Simulation summary

Formula, Space group, System, Functional, Remark, Energy released on relaxing charge state 0 from the equilibrium geometry of charge state +1 to its own [eV], "Huang–Rhys factor on the q = 0 potential energy surface, starting from the q = +1 structure"
monoclinic HfO2, P21/c, "interstitial Ir, net spin 0 μB at charge +1 and 1 μB at charge 0", r²SCAN, one charge is never the lowest (negative U); from an extrapolated curve; such values missed their lab check, 1.40, 66